First-principles data

| compound | symmetry | system | theory | remark | result |
|---|---|---|---|---|---|
| TaVNb2S8 | - | nanosheet | WC | doubtful | spin polarisation near the Fermi level 27.94 % |
| tetragonal MnCuTe2 | #123 | - | GGA-PBEsol | - | spin polarisation near the Fermi level -7.73 %; largest spin moment on one atom 3.855 μB |